Simulation summary

Crystal  System  Theory  Remark  Result
H2O adsorbed on GaN(0001), with three F for every four top Ga atoms  coverage 0.95 per nm², intact  RPBE-D3//r²SCAN+rVV10  not checked against measurements; the slab has an unscreened polarization field; a bond of the surface opens  binding energy to the surface (negative if bound) -1.57 eV
WCl5 adsorbed on bare Ge(100), with buckled dimers (p(2×2))  coverage 0.78 per nm², intact  rev-vdW-DF2//r²SCAN+rVV10  the same calculation in r2SCAN+rVV10 missed its lab check; the gap nearly closes, so it's sensitive to the cell and method  binding energy to the surface (negative if bound) -1.95 eV
Pt(MeCp)Me3 adsorbed on Si(100)-(2×1), with one Cl on each dimer atom  coverage 0.85 per nm², intact  HSE06-D3//r²SCAN+rVV10  not checked against measurements  binding energy to the surface (negative if bound) -0.57 eV
InMe3 adsorbed on fluorinated bixbyite Y2O3(111), with 3.1 bridging F per nm²  undissociated, 0.52 molecules/nm²  r²SCAN+rVV10  not checked against measurements  binding energy to the surface (negative if bound) -1.78 eV
atomic H adsorbed on TiN(111), with a full layer of NH in the places of the next N  adsorbate density 1.08 nm^-2  RPA@PBEsol//r²SCAN+rVV10  not checked against measurements; an idealized termination  binding energy to the surface (negative if bound) -2.20 eV
Me2NNH2 adsorbed on α-cristobalite SiO2(101) with 4.9 single silanols per nm²  undissociated, 0.61 molecules/nm²  RPBE-D3//r²SCAN+rVV10  the same calculation in r2SCAN+rVV10 missed its lab check  binding energy to the surface (negative if bound) -0.92 eV
H2 adsorbed on amorphous Si3N4 with 4.3 NH2 and 4.3 NH per nm²  coverage 0.86 per nm², intact  ωB97M-V//r²SCAN+rVV10  not checked against measurements; one small patch, and a learned potential made the glass; the surface is metastable, as it has a lower form  binding energy to the surface (negative if bound) -0.12 eV
CF$_2$ on the bare AlN(10-10) surface  undissociated, 1.08 molecules/nm²  rev-vdW-DF2//r²SCAN+rVV10  not checked against measurements; at best metastable, as a reacted form is lower in r2SCAN+rVV10  binding energy to the surface (negative if bound) -2.59 eV
adsorbed S atom on the bare (111) surface of rhodium  adsorbate density 1.01 nm^-2  vdW-DF2  the same calculation in r2SCAN+rVV10 missed its lab check  binding energy to the surface (negative if bound) -4.65 eV
CHF$_3$(ads) on a-InGaZnO$_4$, OH site density 6.9 /nm²  undissociated, 0.86 molecules/nm²  r²SCAN+rVV10  not checked against measurements; one small patch, and a learned potential made the glass; the surface is metastable, as it has a lower form  binding energy to the surface (negative if bound) -0.51 eV
2,2,6,6-tetramethyl-3,5-heptanedione (enol) adsorbed on hydroxylated monoclinic ZrO2(-111), with 4.5 bridging OH per nm²  undissociated, 0.56 molecules/nm²  HSE06-D3//r²SCAN+rVV10  not checked against measurements; at best metastable, as a reacted form is lower in r2SCAN+rVV10  binding energy to the surface (negative if bound) -1.44 eV
AlMe2Cl adsorbed on Si0.5Ge0.5(100)-(2×1), with one H on each dimer atom  undissociated, 0.82 molecules/nm²  HSE06-D3//r²SCAN+rVV10  not checked against measurements; one random arrangement of the alloy; counts from the monomer, though the vapour can be largely dimers  binding energy to the surface (negative if bound) -0.79 eV
ZrCp(NMe2)3 adsorbed on bare InP(110)  undissociated, 0.68 molecules/nm²  HSE06-D3//r²SCAN+rVV10  the same calculation in r2SCAN+rVV10 missed its lab check  binding energy to the surface (negative if bound) -1.75 eV
trifluoroacetylacetone (enol) adsorbed on bare cubic TaN(100), distorted  undissociated, 0.65 molecules/nm²  vdW-DF2  the same calculation in r2SCAN+rVV10 missed its lab check; the thin slab distorts; the surface is metastable, as it has a lower form  binding energy to the surface (negative if bound) -3.03 eV
methanol adsorbed on clean Ti(0001)  undissociated, 0.84 molecules/nm²  r²SCAN+rVV10  this method missed its lab check; the slab's magnetism is unchecked; the slab's magnetism is probably much exaggerated; at best metastable, as a reacted form is lower in r2SCAN+rVV10  binding energy to the surface (negative if bound) -0.83 eV
AsH$_3$ adsorbed on Ir(111)-(2×2)-O with 0.25 ML O in fcc hollows  undissociated, 0.98 molecules/nm²  RPBE  not checked against measurements  binding energy to the surface (negative if bound) -0.89 eV
NH$_3$(ads) on CO-precovered Mo(110) with a CO areal density of 12.5 × 10^14 cm⁻²  in-plane cell area 1.12 nm²  r²SCAN+rVV10//rev-vdW-DF2  the same calculation in rev-vdW-DF2 missed its lab check on clean surfaces  ΔE$_{ads}$ (negative for stable adsorption) -1.40 eV; change in adsorbate binding energy from the clean surface (positive = weakened, negative = strengthened) -0.19 eV
atomic Cl adsorbed on bare anatase TiO2(001)  adsorbate density 0.78 nm^-2  r²SCAN+rVV10  not checked against measurements; the real surface's reconstruction is left out; a bond of the surface opens  binding energy to the surface (negative if bound) -1.77 eV; E$_{ad}$ referenced to 0.5 Cl$_2$ -0.46 eV
cyclo[C(CH(CH3)2)CH2CH2C(CH3)CHCH] adsorbed on Ru(0001)  -  rev-vdW-DF2  this method missed its lab check  ΔE$_{ads}$ (negative for stable adsorption) -2.48 eV; E$_f$ (vs. CH$_4$(g), H$_2$(g)) 6.19 eV
bis(N,N'-diisopropylacetamidinato)nickel adsorbed on hydroxylated α-Al2O3(0001), with 15.3 bridging OH per nm²  undissociated, 0.73 molecules/nm²  ωB97M-V//r²SCAN+rVV10  not checked against measurements  binding energy to the surface (negative if bound) -1.43 eV
HNMe2 adsorbed on hydroxylated rutile SnO2(110), with 4.7 terminal OH and 4.7 bridging OH per nm²  coverage 0.78 per nm², intact  HSE06-D3//r²SCAN+rVV10  not checked against measurements; depends on the slab's thickness  binding energy to the surface (negative if bound) -0.73 eV
AlEt3 adsorbed on bare Co(0001)  undissociated, 1.19 molecules/nm²  r²SCAN+rVV10  this method missed its lab check; partly dissociated, with a bond stretched by over 18%; counts from the monomer, though the vapour can be largely dimers; at best metastable, as a reacted form is lower in r2SCAN+rVV10  binding energy to the surface (negative if bound) -1.96 eV
CH$_3$(ads) on a-HfO$_2$, OH site density 6.7 /nm²  undissociated, 0.84 molecules/nm²  r²SCAN+rVV10  not checked against measurements; one small patch, and a learned potential made the glass  binding energy to the surface (negative if bound) -0.22 eV
MoCl5 adsorbed on Si-terminated tetragonal MoSi2(112) precovered with 19.4 Mo per nm²  1.24 nm² cell  RPBE//rev-vdW-DF2  the same calculation in rev-vdW-DF2 missed its lab check on clean surfaces; the surface itself rearranges; the layer rearranges into a lower form than its reference; an adsorbed state may be short-lived; it may split as it lands  ΔE$_{ads}$ (negative for stable adsorption) -6.37 eV